DFT results

Task: estimate the r²SCAN+U result for Ba2 Ca1 Co1 F14 V2 (C2/c).
Answer: computed band gap 1.84 eV